First-principles data

A neutral F vacancy in a sheet of CdF2 (36-atom cell, F-rich) was studied in SevenNet-0 (machine-learned potential), where its E_form equals 3.8 eV. Within DFT (PBE), a neutral Mo-on-Ti antisite in Ti2MoAl (space group Fm-3m) (32-atom cell, from the pure elements) (remark: doubtful: it includes the strain energy of another functional's geometry) is found to have an E_form of 0.4 eV. A Vac_N^0 center in ordered Zr0.5Ti0.5N (space group R-3m) (28-atom cell, from the pure elements) was studied in DFT (PBEsol), where its E_form equals 3.1 eV. A Vac_W^0 center in Al5CuMoW (space group P4/mmm) (32-atom cell, from the pure elements) was studied in PET-MAD-S 1.6 (machine-learned potential), where its E_form equals 1.3 eV. Within DFT-LDA, a H_i^0 center in ordered Cd0.5Hg0.5Te (space group P3m1) (36-atom cell, from the pure elements) (remark: doubtful: it includes the strain energy of another functional's geometry) is found to have an E_form of 1.0 eV. Within SevenNet-0 (machine-learned potential), a Vac_Y^0 center in Al2Ge2Y (space group P-3m1) (30-atom cell, from the pure elements) is found to have an E_form of 2.2 eV. Within RPBE, a Vac_Mg^0 center (5-fold site) in ordered Mg2Sn0.5Si0.5O4 (space group P2/m) (28-atom cell, from the pure elements) (remark: doubtful: it includes the strain energy of another functional's geometry) is found to have an E_form of 7.3 eV. A Cu_i^0 center in ordered In1.5Al0.5O3 (space group R3) (40-atom cell, from the pure elements) was studied in PBE+D3(BJ) (remark: doubtful: it includes the strain energy of another functional's geometry), where its E_form equals 3.5 eV.